crystal & method & distance to the nearest Au atom (at the step's foot) [Å] & Bader charge (at the step's foot) [e] & magnitude of its Hirshfeld spin moment (at the step's foot) [μB] \\
\hline
isolated Sb adatom on Au(111) at an A step (square microfacet) & r2SCAN+rVV10 & 2.75 & 0.55 & 0.00 \\